compound & symmetry & method & result \\
\hline
Zr$_{6}$Y$_{2}$SrN$_{9}$ & P-3m1, #164 & DFT-r2SCAN & ρ$_{calc}$ 6.64 g/cc; energy relative to competing phases 6 meV per atom; E$_{coh}$ 6.72 eV atom⁻¹; DOS at the Fermi level 0.24 per eV per atom \\
MgThN2 & R-3m & DFT-r2SCAN & formation energy -1.33 eV atom⁻¹ \\